Computed values

According to PBEsol+DMFT at 600 K, paramagnetic, Ni5Li4O10 (P-1, No. 2) has a max. local √⟨m_z²⟩ (DMFT) of 1.87 μ_B, a largest persistent on-site moment along one axis in the paramagnetic DMFT solution of 1.81 μ_B and a gap in the paramagnetic DMFT spectral function of 0.4 eV.
According to PBEsol+DMFT at 600 K, paramagnetic, CoBa2Ge2O7 (P-421m, No. 113) has a max. local √⟨m_z²⟩ (DMFT) of 2.90 μ_B, a largest persistent on-site moment along one axis in the paramagnetic DMFT solution of 2.90 μ_B and a paramagnetic DFT+DMFT gap of 3.34 eV.
At the PBEsol+DMFT at 600 K, paramagnetic level, CoFe3P4O16 (Pm, No. 6) shows a max. local √⟨m_z²⟩ (DMFT) of 4.77 μ_B, a largest persistent on-site moment along one axis in the paramagnetic DMFT solution of 4.74 μ_B and a paramagnetic DFT+DMFT gap of 4.2 eV.
At the r2SCAN+DMFT at 600 K, paramagnetic level, Mo2Ca3O7 (Cc, No. 9) shows a max. local √⟨m_z²⟩ (DMFT) of 2.16 μ_B, a largest persistent on-site moment along one axis in the paramagnetic DMFT solution of 1.62 μ_B and a paramagnetic DFT+DMFT gap of 0.0 eV.
At the PBEsol+DMFT at 600 K, paramagnetic level, MnF3 (C2/c, No. 15) shows a max. local √⟨m_z²⟩ (DMFT) of 3.97 μ_B, a largest persistent on-site moment along one axis in the paramagnetic DMFT solution of 3.92 μ_B and a paramagnetic DFT+DMFT gap of 2.7 eV.
At the PBEsol+DMFT at 600 K, paramagnetic level, MnZnMg14O16 (P4/mmm, No. 123) shows a max. local √⟨m_z²⟩ (DMFT) of 4.84 μ_B, a largest persistent on-site moment along one axis in the paramagnetic DMFT solution of 4.82 μ_B and a paramagnetic DFT+DMFT gap of 3.81 eV.